First-principles data

We ran DFT-r2SCAN on Ir substituting for Ta (next to 3 N and 3 O) in TaNO (space group C2/m) (1 in 12) and found that its substitutional energy is 8.0 eV.
We ran mBEEF on Br substituting for Se in a sheet of PtSSe (1 in 12) (remark: doubtful: it includes the strain energy of another functional's geometry) and found that its substitutional energy is 1.4 eV.
When a $\mathrm{As_{N}}$ center in tetragonal Ba$_2$PdCuN (space group P4/mmm, no. 123) (sublattice concentration 1/6) is calculated with DFT-PBEsol, the substitutional energy is 0.8 eV.
We ran SG4 on a $\mathrm{Hf_{Sn}}$ center in stannite-type Cu$_2$ZnSnSe$_4$ (sublattice concentration 1/5) and found that its substitutional energy is -1.5 eV.
We ran PET-OMat-S+D3(BJ) (machine-learned potential) on a Fe-on-Cu substitution in stannite-type SnHgCu$_2$Te$_4$ (1 in 8) and found that its substitutional energy is 0.7 eV.
We ran rVV10 on V substituting for Mo (next to 2 S and 4 Te) in TiMo3S2Te6 (space group Pm) (1 in 6) and found that its substitutional energy is -0.1 eV.
When a $\mathrm{Zn_{Al}}$ center in monoclinic Pt$_4$Pd$_3$Al (space group C2/m, no. 12) (sublattice concentration 1/4) is calculated with r²SCAN+SOC (remark: doubtful: it includes the strain energy of another functional's geometry), the substitutional energy is 1.4 eV.
We ran SevenNet-l3i5 (machine-learned potential) on a $\mathrm{Rh_{Sb}}$ center (site 1 of 2) in trigonal GeSb$_4$Te$_7$ (sublattice concentration 1/12) (remark: doubtful: it includes the strain energy of another functional's geometry) and found that its substitutional energy is -0.3 eV.
When a $\mathrm{Fe_{Ru}}$ center (next to 7 Ru and 6 Si) in orthorhombic Ru$_5$Si$_3$ (space group Pbam, no. 55) (sublattice concentration 1/20) is calculated with DFT-r2SCAN, the substitutional energy is 0.2 eV.
When a $\mathrm{Cu_{Zn}}$ center (site 4 of 5) in monoclinic Mg$_3$Zn$_5$S$_5$Se$_3$ (space group Pm, no. 6) (sublattice concentration 1/10) is calculated with DFT-PBEsol, the substitutional energy is 1.6 eV.
We ran DFT-r2SCAN on a $\mathrm{Bi_{S}}$ center (site 2 of 3) in rhombohedral Cd$_3$Zn$_4$S$_3$Te$_4$ (space group R3m, no. 160) (sublattice concentration 1/9) and found that its substitutional energy is 2.8 eV.
We ran DFT-HSE06 on Mo substituting for Ge (site 2 of 2) in 4H-Ge (space group P63/mmc) (1 in 32) (remark: doubtful: it includes the strain energy of another functional's geometry) and found that its substitutional energy is 2.9 eV.